Simulation summary

| formula | symmetry | case | measured | theory | remark | result |
|---|---|---|---|---|---|---|
| gas-phase reaction MoCl(NH2)4 → MoCl(NH2)3 + NH2 | - | - | - | r2SCAN-D4//PBE0-D3(BJ) | not checked against measurements; a ground state's spin is unsure | bond dissociation enthalpy at 298 K 268.4 kJ/mol |
| 180° (101̄0) domain wall in the R3c phase of LiNbO₃ | - | ferroelectric X wall, ε_1 = ε_2 = +2% (axis 3 polar) | - | r2SCAN+rVV10 | not checked against measurements | change in polarization across the wall 158.5 μC/cm²; expansion across the wall -1 pm; largest Bloch-like polar displacement in the wall 0.000 Å |
| a 6-atom Rh cluster on bare TiN(111), ending in Ti | - | lowest form found, unreacted with the surface | - | r2SCAN+rVV10 | this method missed its lab check; a larger cell may hold a lower, longer shape; the program warned about an electronic state; the slab's magnetism may be an artefact | binding energy per atom against isolated adatoms (positive if bound) 0.25 eV; energy to detach one atom as an isolated adatom 0.31 eV |
| α-quartz SiO2(0001) with 9.7 geminal silanols per nm² | - | etch step (*O)SiF3 + HF(g) + H2O(g) → *OH + H2O(g) + SiF4(g) (HF breaking the last Si-O back bond, with H2O as the proton's relay; once the site has reacted with 1 HF), 1.44 nm² cell | - | HSE06-D3(BJ)//r2SCAN+rVV10 | not checked against measurements | co-adsorption energy of both molecules before reaction (negative if bound) -1.10 eV; reaction energy (from the separated reactants to the separated products) -0.24 eV; reaction energy (from the separated reactants to the adsorbed products, before desorption) -0.60 eV; desorption energy of both gaseous products 0.36 eV |
| dissociative electron ionisation of an isolated SiH₂(NH₂) molecule into SiH₂⁺, neutral NH₂ and 2 outgoing electrons | - | - | - | r2SCAN-D4//ωB97X-D3(BJ) | not checked against measurements | thermochemical threshold energy at 0 K 12.51 eV |
| Ni2Si | Pnma | (001) surface, outer planes as cut: Si/Ni/Ni/Si at depths of 0.0/0.4/1.2/1.6 Å, axes: 5.0 × 3.7 × 7.0 Å | Ni2Si (Pnma): work function = 4.79 eV (polycrystal) | optB88-vdW//rev-vdW-DF2 | not checked against measurements | work function 5.07 eV |
| the reaction CH3C(CH2)(O)C(CH)CH2* + O* → CH3C(CH)(O)C(CH)CH2* + OH* on Ru(10-11) | - | - | - | RPBE//rev-vdW-DF2 | - | activation barrier from the separately adsorbed reactants 1.59 eV |
| gas-phase dissociative ionization e⁻ + Zr(SiH3)(OMe)3 → Zr(OMe)3⁺ + SiH3 + 2 e⁻ | - | - | - | PBE0-D3(BJ)//ωB97X-D3(BJ) | not checked against measurements | thermochemical threshold energy at 0 K 8.48 eV |
| Ir on Al(111) in pseudomorphic registry | - | - | - | RPBE | the same calculation in r2SCAN+rVV10 missed its lab check on wetting | energy per atom to add monolayer 1 from the unstrained bulk metal (negative if it wets) -0.38 eV; energy per atom to add monolayer 2 from the unstrained bulk metal 0.69 eV; energy per atom to add monolayer 3 from the unstrained bulk metal 0.02 eV; change in surface energy from the first monolayer, against the bulk metal -0.85 J/m²; binding energy per atom of the first monolayer against free atoms (positive if bound) 6.91 eV; energy per atom to bury the first monolayer under the substrate's top layer -0.75 eV |
| amorphous ternary oxide containing indium and zinc in a mole ratio of 5 to 1 | - | H atom (neighbours Zn at 1.76 Å (which has 3 O), In at 1.84 Å (5 O); nearest O at 2.75 and 2.75 Å; H at 2.28 Å) at an O vacancy holding two H (charge 0; as two H on metals; the missing O was bonded to 4 In and 1 Zn; nearest metals Zn at 1.7 Å, In at 2.4 Å, In at 2.6 Å, In at 2.7 Å and In at 2.7 Å) | - | LAK on r2SCAN geometries | such values missed their lab check, which had only other elements; a learned potential made the glass | quadrupole coupling C_Q of ²H 0.053 MHz; field-gradient asymmetry η 0.48 |
| gaseous bis(cyclopentadienyl)dihydridotungsten (WCp2H2) | - | W atom (bonded to 2 H and 10 C), isolated molecule | - | r2SCAN ΔSCF on r2SCAN+rVV10 geometries | its lab check passed, but lacked some of these elements; less sure for a transition metal in a compound | core-level W 4f7/2 binding-energy shift (relative to W bonded to 6 F in gaseous WF6) -8.78 eV; initial-state part of the W 4f7/2 shift (relative to W bonded to 6 F in gaseous WF6) -7.34 eV; final-state (screening) part of the W 4f7/2 shift (relative to W bonded to 6 F in gaseous WF6) -1.44 eV |
| polar o-phase (Pca21) ZrO₂ (001) film with 6 layers of metal ions and vacuum on both sides | - | polar axis c, each side gains 2 HCl for every 27 Å² cell, face names follow the film's polarization when cut | - | r2SCAN+rVV10 | not checked against measurements; the film left that phase as it relaxed, and what it became depends on the search; sensitive to the arrangement of H | vacuum level at the polarization's positive face minus that at its negative face -0.01 eV |